With one-shot HSE06 on r2SCAN+rVV10 orbitals and geometries, we obtain for an unsupported 6-cation-layer HfO₂ (101) slab cleaved from the tetragonal P42/nmc phase (indexed on a 3.6 × 3.6 × 5.2 Å cell, 1×2 cell, bare) (remark: this method missed its lab check; it may have no barrier to the lower form; only metastable; the k-mesh can miss a band edge) an ionisation potential from the bulk valence band maximum averaged over the two faces of 8.29 eV.
Calculations on cubic MgAg₂Zn (Fm3̄m) ((111) top surface, current in that plane and perpendicular to [10-1], single crystal with fully diffuse surfaces) with r2SCAN + a Boltzmann size-effect model (remark: not checked against measurements; its bulk resistivity comes from a calculation that missed its lab check) yield an electrical resistivity at T = 295 K for a square cross-section interconnect line with 5 nm width of 20.6 micro-ohm cm, an electrical resistivity at T = 295 K for a square cross-section interconnect line with 10 nm width of 12.8 micro-ohm cm and an electrical resistivity at T = 295 K for a square cross-section interconnect line with 20 nm width of 8.72 micro-ohm cm.